rhombohedral LiGdTe2 (R-3m) by DFT (r2SCAN) → formation energy per atom -1.5 eV/atom
monoclinic Zr2Ni2P3 (C2/m) by DFT (r2SCAN) → formation energy per atom -1.1 eV/atom
SrMg3GeN4 (Cm) by DFT (r2SCAN) → formation energy per atom -0.8 eV/atom
tetragonal MgAg6In2 (P4_2/mnm) by DFT (r2SCAN) → formation energy per atom -0.1 eV/atom